Relaxed structures from a DFT study of N on O's site next to a vacancy of Al in Al2O3 (C2/m); at a 3-fold site of O

They can include metastable forms, forms that only their symmetry keeps from distorting, and reference structures, such as a clean host or a free molecule. Many lattices were held, and may come from another functional. Learned potentials proposed many of the starting structures, and made any amorphous part.

A supercell with the defect (39 Al, 1 N and 59 O atoms, net moment 2 μB), relaxed in r2SCAN:
99
Lattice="4.5511 -7.275 5.4425 -4.5511 -7.275 -5.4425 2.7066 0 -10.9108" pbc="T T T"
Al -1.181 -7.244 -14.728
O -0.705 -7.283 -13.043
Al -0.974 -8.73 -11.885
Al -1.048 -5.835 -11.916
O 0.733 -11.666 -11.293
O 0.733 -5.794 -11.293
O 0.726 -2.925 -11.245
O 0.77 -8.73 -11.114
O -1.243 -7.256 -10.532
Al 0.554 -10.159 -9.86
Al 0.553 -7.301 -9.86
Al 0.643 -4.385 -9.921
O 2.372 -10.121 -9.674
O 2.372 -7.339 -9.673
O 2.477 -13.04 -9.577
O 2.476 -4.421 -9.576
O 2.465 -1.455 -9.588
Al 3.368 -11.503 -9.321
Al -2.539 -7.275 -9.282
Al 3.368 -5.958 -9.321
Al 3.37 -2.942 -9.286
O 0.273 -11.647 -8.779
O 0.272 -5.814 -8.779
O 0.338 -2.924 -8.775
O 0.148 -8.73 -8.671
N 4.806 -8.736 -7.876
O 3.748 -11.585 -7.587
O 3.748 -5.875 -7.588
O 3.846 -2.902 -7.601
O 3.592 -8.73 -7.473
O -2.167 -7.267 -7.545
Al 0.721 -11.674 -7.108
Al 0.722 -5.788 -7.107
Al 0.743 -2.894 -7.07
Al 0.679 -8.731 -7.029
O 1.67 -13.103 -6.794
O 1.67 -4.358 -6.794
O 1.7 -1.456 -6.793
O 1.59 -10.196 -6.723
O 1.591 -7.266 -6.723
Al -2.504 -5.769 -6.464
Al 3.504 -4.35 -6.474
Al -2.503 -8.73 -6.425
Al 3.405 -10.276 -6.323
Al 3.406 -7.185 -6.325
O -0.594 -11.681 -5.882
O -0.594 -5.779 -5.882
O -0.564 -2.922 -5.854
O 5.276 -7.262 -5.805
O -0.592 -8.73 -5.674
O 3.3 -11.635 -5.059
O 3.287 -8.731 -5.058
O 3.301 -5.826 -5.059
O 3.308 -2.929 -5.089
O -2.546 -7.308 -5.027
Al -0.708 -10.365 -4.638
Al -0.708 -7.096 -4.637
Al 5.194 -5.801 -4.479
Al -0.735 -4.352 -4.485
Al 5.165 -8.731 -4.447
O 1.103 -13.076 -4.159
O 1.104 -4.384 -4.161
O 1.093 -1.455 -4.15
O 1.031 -10.169 -4.107
O 1.031 -7.291 -4.106
Al 2.008 -11.632 -3.83
Al 1.993 -8.73 -3.826
Al 2.01 -5.827 -3.83
Al 2.012 -2.91 -3.839
O -0.941 -2.96 -3.379
O -1.023 -11.594 -3.337
O 4.89 -7.262 -3.333
O -1.023 -5.865 -3.337
O 2.557 -8.729 -2.206
O 2.426 -11.63 -2.147
O 2.426 -5.829 -2.147
O 2.385 -2.917 -2.103
Al -0.646 -11.508 -1.598
Al 5.294 -7.293 -1.628
Al -0.646 -5.951 -1.597
Al -0.717 -2.917 -1.638
O 0.228 -13.06 -1.329
O 0.336 -10.107 -1.255
O 0.336 -7.35 -1.252
O 0.227 -4.399 -1.329
O 0.235 -1.455 -1.305
Al 2.166 -10.151 -1.045
Al 2.167 -7.307 -1.044
Al 2.046 -4.414 -1.021
O 3.988 -7.263 -0.411
Al 0.002 -8.73 0.002
O 1.967 -8.73 0.219
O 1.992 -11.656 0.368
O 1.992 -5.805 0.368
O 2.003 -2.881 0.413
Al 3.764 -8.73 0.948
Al 3.816 -5.833 0.959
O 3.606 -7.226 2.064
Al 3.836 -7.267 3.805

A supercell with the defect (39 Al, 1 N and 59 O atoms, net moment 2 μB), relaxed in HSE06:
99
Lattice="4.5511 -7.275 5.4425 -4.5511 -7.275 -5.4425 2.7066 0 -10.9108" pbc="T T T"
Al -1.181 -7.244 -14.727
O -0.709 -7.284 -13.042
Al -0.977 -8.73 -11.883
Al -1.048 -5.836 -11.918
O 0.733 -11.669 -11.298
O 0.732 -5.791 -11.299
O 0.726 -2.919 -11.258
O 0.767 -8.73 -11.113
O -1.242 -7.255 -10.528
Al 0.554 -10.157 -9.858
Al 0.554 -7.303 -9.859
Al 0.646 -4.385 -9.924
O 2.371 -10.121 -9.678
O 2.371 -7.339 -9.678
O 2.478 -13.041 -9.58
O 2.479 -4.419 -9.58
O 2.469 -1.455 -9.591
Al 3.364 -11.502 -9.322
Al -2.541 -7.275 -9.28
Al 3.364 -5.958 -9.322
Al 3.37 -2.941 -9.284
O 0.279 -11.647 -8.78
O 0.28 -5.813 -8.78
O 0.347 -2.924 -8.779
O 0.151 -8.73 -8.668
N 4.745 -8.731 -7.927
O 3.737 -11.586 -7.587
O 3.737 -5.875 -7.587
O 3.842 -2.901 -7.599
O 3.569 -8.731 -7.464
O -2.171 -7.267 -7.543
Al 0.725 -11.675 -7.108
Al 0.725 -5.786 -7.108
Al 0.743 -2.893 -7.072
Al 0.681 -8.731 -7.026
O 1.669 -13.105 -6.793
O 1.669 -4.356 -6.793
O 1.698 -1.455 -6.792
O 1.586 -10.198 -6.716
O 1.586 -7.264 -6.716
Al -2.503 -5.767 -6.462
Al 3.503 -4.349 -6.475
Al -2.503 -8.73 -6.423
Al 3.403 -10.279 -6.319
Al 3.404 -7.182 -6.32
O -0.594 -11.682 -5.884
O -0.594 -5.778 -5.884
O -0.563 -2.923 -5.853
O 5.276 -7.266 -5.816
O -0.591 -8.73 -5.673
O 3.302 -11.633 -5.055
O 3.289 -8.731 -5.054
O 3.302 -5.828 -5.055
O 3.309 -2.93 -5.085
O -2.545 -7.306 -5.025
Al -0.706 -10.368 -4.641
Al -0.706 -7.092 -4.642
Al 5.169 -8.73 -4.451
Al 5.197 -5.8 -4.481
Al -0.734 -4.349 -4.479
O 1.106 -13.075 -4.159
O 1.106 -4.385 -4.159
O 1.031 -10.168 -4.104
O 1.031 -7.292 -4.104
O 1.096 -1.455 -4.15
Al 2.008 -11.631 -3.828
Al 1.994 -8.73 -3.825
Al 2.008 -5.829 -3.828
Al 2.01 -2.91 -3.837
O -0.936 -2.957 -3.374
O -1.017 -11.593 -3.336
O 4.898 -7.262 -3.337
O -1.017 -5.868 -3.336
O 2.56 -8.73 -2.208
O 2.424 -11.629 -2.145
O 2.425 -5.831 -2.145
O 2.38 -2.918 -2.1
Al -0.642 -11.506 -1.597
Al 5.294 -7.293 -1.63
Al -0.642 -5.955 -1.597
Al -0.704 -2.924 -1.636
O 0.231 -13.056 -1.327
O 0.338 -10.107 -1.252
O 0.339 -7.353 -1.252
O 0.231 -4.405 -1.327
O 0.234 -1.455 -1.304
Al 2.168 -10.149 -1.044
Al 2.168 -7.311 -1.044
Al 2.049 -4.418 -1.02
O 3.989 -7.263 -0.411
Al 0.002 -8.73 0
O 1.971 -8.73 0.215
O 1.993 -11.656 0.374
O 1.994 -5.804 0.374
O 2.006 -2.878 0.418
Al 3.765 -8.73 0.954
Al 3.817 -5.837 0.963
O 3.614 -7.228 2.068
Al 3.846 -7.262 3.806

A supercell with the defect (39 Al, 1 N and 59 O atoms, net moment 2 μB), relaxed in PBEsol:
99
Lattice="4.5511 -7.275 5.4425 -4.5511 -7.275 -5.4425 2.7066 0 -10.9108" pbc="T T T"
Al -1.185 -7.24 -14.729
O -0.688 -7.281 -13.046
Al -0.972 -8.73 -11.89
Al -1.047 -5.835 -11.918
O 0.735 -11.66 -11.283
O 0.734 -5.8 -11.283
O 0.725 -2.933 -11.221
O 0.773 -8.73 -11.123
Al 2.707 -8.73 -10.908
O -1.249 -7.259 -10.545
Al 0.549 -10.161 -9.867
Al 0.549 -7.299 -9.867
Al 0.637 -4.387 -9.917
O 2.368 -10.111 -9.661
O 2.368 -7.348 -9.662
O 2.469 -13.032 -9.571
O 2.469 -4.428 -9.57
O 2.458 -1.455 -9.586
Al 3.369 -11.496 -9.32
Al -2.536 -7.279 -9.281
Al 3.369 -5.964 -9.32
Al 3.366 -2.945 -9.286
O 0.247 -11.644 -8.781
O 0.247 -5.816 -8.782
O 0.313 -2.926 -8.772
O 0.117 -8.73 -8.682
N 4.918 -8.732 -7.794
O 3.77 -11.584 -7.587
O 3.77 -5.876 -7.587
O 3.863 -2.903 -7.603
O 3.669 -8.73 -7.504
O -2.149 -7.269 -7.544
Al 0.72 -11.67 -7.112
Al 0.721 -5.791 -7.112
Al 0.737 -2.893 -7.069
Al 0.667 -8.731 -7.038
O 1.672 -13.101 -6.799
O 1.673 -4.36 -6.799
O 1.704 -1.455 -6.796
O 1.601 -10.188 -6.737
O 1.601 -7.273 -6.737
Al -2.512 -5.778 -6.462
Al 3.505 -4.35 -6.475
Al -2.503 -8.729 -6.426
Al 3.411 -10.275 -6.327
Al 3.412 -7.186 -6.327
O -0.593 -11.681 -5.88
O -0.593 -5.779 -5.881
O 5.274 -7.253 -5.781
O -0.568 -2.923 -5.848
O -0.592 -8.73 -5.668
O 3.296 -11.643 -5.067
O 3.286 -8.731 -5.08
O 3.296 -5.818 -5.067
O 3.303 -2.927 -5.102
O -2.55 -7.305 -5.034
Al -0.711 -10.36 -4.633
Al -0.71 -7.1 -4.634
Al 5.188 -5.798 -4.475
Al -0.738 -4.36 -4.491
Al 5.161 -8.731 -4.441
O 1.097 -13.08 -4.161
O 1.098 -4.38 -4.162
O 1.031 -10.168 -4.107
O 1.032 -7.292 -4.107
O 1.081 -1.455 -4.149
Al 2.009 -11.636 -3.828
Al 2.002 -8.73 -3.826
Al 2.01 -5.824 -3.828
Al 2.016 -2.907 -3.838
O -0.961 -2.964 -3.387
O -1.035 -11.595 -3.338
O 4.865 -7.26 -3.331
O -1.034 -5.866 -3.338
O 2.576 -8.73 -2.203
O 2.434 -11.635 -2.143
O 2.435 -5.825 -2.143
O 2.402 -2.916 -2.101
Al -0.648 -11.512 -1.597
Al 5.288 -7.293 -1.627
Al -0.648 -5.95 -1.597
Al -0.739 -2.905 -1.638
O 0.218 -13.072 -1.332
O 0.334 -10.103 -1.261
O 0.335 -7.358 -1.261
O 0.219 -4.39 -1.331
O 0.243 -1.455 -1.302
Al 2.164 -10.155 -1.044
Al 2.165 -7.304 -1.044
Al 2.039 -4.407 -1.02
O 3.984 -7.263 -0.405
O 1.958 -8.73 0.227
O 1.986 -11.658 0.36
O 1.986 -5.802 0.36
O 2 -2.879 0.409
Al 3.754 -8.73 0.947
Al 3.812 -5.826 0.951
O 3.587 -7.222 2.055
Al 3.812 -7.282 3.803

A supercell with the defect (39 Al, 1 N and 59 O atoms, net moment 2 μB), relaxed in RPBE:
99
Lattice="4.5511 -7.275 5.4425 -4.5511 -7.275 -5.4425 2.7066 0 -10.9108" pbc="T T T"
Al -1.184 -7.242 -14.727
O -0.662 -7.284 -13.053
Al -0.963 -8.73 -11.897
Al -1.04 -5.836 -11.924
O 0.74 -11.662 -11.282
O 0.74 -5.798 -11.282
O 0.729 -2.93 -11.225
O 0.779 -8.73 -11.131
O -1.25 -7.259 -10.548
Al 0.548 -10.16 -9.864
Al 0.548 -7.299 -9.864
Al 0.633 -4.386 -9.914
O 2.37 -10.112 -9.655
O 2.37 -7.348 -9.655
O 2.467 -13.035 -9.566
O 2.467 -4.425 -9.566
O 2.454 -1.455 -9.58
Al 3.37 -11.498 -9.32
Al -2.532 -7.277 -9.281
Al 3.37 -5.962 -9.32
Al 3.367 -2.943 -9.284
O 0.232 -11.644 -8.777
O 0.232 -5.816 -8.777
O 0.298 -2.926 -8.769
O 0.109 -8.73 -8.679
N 4.882 -8.732 -7.821
O 3.786 -11.585 -7.593
O 3.786 -5.875 -7.592
O 3.889 -2.901 -7.611
O 3.628 -8.73 -7.522
O -2.136 -7.269 -7.546
Al 0.717 -11.673 -7.111
Al 0.718 -5.788 -7.111
Al 0.737 -2.892 -7.07
Al 0.664 -8.731 -7.037
O 1.676 -13.103 -6.806
O 1.677 -4.358 -6.806
O 1.71 -1.455 -6.805
O 1.596 -10.192 -6.737
O 1.596 -7.27 -6.737
Al -2.506 -5.776 -6.466
Al 3.511 -4.35 -6.482
Al -2.499 -8.73 -6.427
Al 3.41 -10.274 -6.333
Al 3.41 -7.187 -6.333
O -0.59 -11.68 -5.875
O -0.589 -5.779 -5.875
O 5.278 -7.256 -5.784
O -0.562 -2.922 -5.845
O -0.589 -8.73 -5.662
O 3.292 -11.64 -5.07
O 3.279 -8.731 -5.08
O 3.292 -5.82 -5.07
O 3.301 -2.926 -5.105
O -2.553 -7.309 -5.031
Al -0.715 -10.357 -4.624
Al -0.714 -7.102 -4.625
Al 5.184 -5.799 -4.472
Al -0.74 -4.361 -4.486
Al 5.155 -8.731 -4.439
O 1.099 -13.078 -4.156
O 1.099 -4.382 -4.157
O 1.026 -10.167 -4.093
O 1.026 -7.293 -4.093
O 1.085 -1.455 -4.145
Al 2.011 -11.633 -3.827
Al 2 -8.73 -3.821
Al 2.012 -5.827 -3.827
Al 2.019 -2.908 -3.838
O -0.966 -2.968 -3.38
O -1.054 -11.592 -3.331
O 4.849 -7.26 -3.327
O -1.053 -5.868 -3.331
O 2.59 -8.73 -2.203
O 2.452 -11.634 -2.147
O 2.453 -5.826 -2.147
O 2.415 -2.916 -2.103
Al -0.649 -11.507 -1.598
Al 5.288 -7.295 -1.628
Al -0.649 -5.954 -1.597
Al -0.732 -2.911 -1.636
O 0.224 -13.066 -1.332
O 0.332 -10.096 -1.277
O 0.332 -7.365 -1.277
O 0.225 -4.395 -1.332
O 0.243 -1.455 -1.305
Al 2.166 -10.154 -1.045
Al 2.166 -7.306 -1.045
Al 2.046 -4.409 -1.023
O 3.99 -7.264 -0.403
Al 0.001 -8.73 0
O 1.955 -8.73 0.236
O 1.981 -11.656 0.36
O 1.981 -5.804 0.36
O 1.997 -2.875 0.412
Al 3.754 -8.73 0.954
Al 3.811 -5.825 0.957
O 3.582 -7.218 2.062
Al 3.818 -7.275 3.806
